- face-centered cubic Pd(001) surface, 17.4 Å thick film: GGA-PBEsol mean distance to the nearest neighbour 2.728 Å, distance between the film's outermost nuclei 15.43 Å, shortest distance between two atoms 2.717 Å
- BiSb7S6Se6, sheet: rVV10 mean distance to the nearest neighbour 2.644 Å, height between the outermost atoms 11.01 Å, lattice constant a 4.000 Å, lattice constant b 11.35 Å, mean distance from Bi to its 3 nearest neighbours 2.870 Å, mean distance from Sb to its 3 nearest neighbours 2.678 Å
- Ga2NP (P3m1), (11-20) surface, 7.0 Å film: GGA-PBEsol mean distance to the nearest neighbour 1.998 Å, distance between the film's outermost nuclei 6.347 Å, shortest distance between two atoms 1.853 Å
- V2CAs MAX phase(11-20) surface, 7.7 Å thick film: r²SCAN mean distance to the nearest neighbour 2.121 Å, distance between the film's outermost nuclei 7.122 Å, shortest distance between two atoms 1.975 Å
- rutile GeO2 (P42/mnm), (110) surface, 9.4 Å film: r²SCAN mean distance to the nearest neighbour 1.841 Å, distance between the film's outermost nuclei 8.684 Å, shortest distance between two atoms 1.792 Å
- Al2NP(11-20) surface (P3m1, no. 156), 5.2 Å thick film: LDA mean distance to the nearest neighbour 1.954 Å, distance between the film's outermost nuclei 4.291 Å, shortest distance between two atoms 1.798 Å
- CdSn5O6 (Pm), sheet, 2 layers: PBE+D3(BJ) mean distance to the nearest neighbour 2.188 Å, height between the outermost atoms 7.099 Å, mean spacing of the layers 4.729 Å
- Cu2O (Pn-3m), (111) surface, 7.5 Å film: GGA-PBE mean distance to the nearest neighbour 1.858 Å, distance between the film's outermost nuclei 6.273 Å, shortest distance between two atoms 1.838 Å
- Rb2Pd3Se4 (Fddd), (010) surface, 11.3 Å film: r²SCAN mean distance to the nearest neighbour 2.668 Å, distance between the film's outermost nuclei 9.367 Å, shortest distance between two atoms 2.394 Å
- L12-ordered Au3Cu(111) surface, 9.2 Å thick film: GGA-PBEsol mean distance to the nearest neighbour 2.746 Å, distance between the film's outermost nuclei 6.930 Å, shortest distance between two atoms 2.714 Å
- Zr2TiSSe5 (Cm, no. 8), sheet, 2 monolayers: PBE+D3(BJ) mean distance to the nearest neighbour 2.574 Å, height between the outermost atoms 9.259 Å, mean spacing of the layers 5.968 Å
- TaNbRu2 intermetallic (P4/mmm, no. 123), (110) surface, 4.3 Å thick film: GGA-PBEsol mean distance to the nearest neighbour 2.595 Å, distance between the film's outermost nuclei 2.144 Å, shortest distance between two atoms 2.587 Å